Sr4Fe2WMoO12 [P-1]
functional: r²SCAN+U
field gradient Vzz (Fe): -1.54 ×10²¹ V/m²
field gradient's asymmetry (Fe): 0.67
field gradient Vzz (W): 4.64 ×10²¹ V/m²
field gradient's asymmetry (W): 0.80
field gradient Vzz (Mo): -9.74 ×10²¹ V/m²
field gradient's asymmetry (Mo): 0.39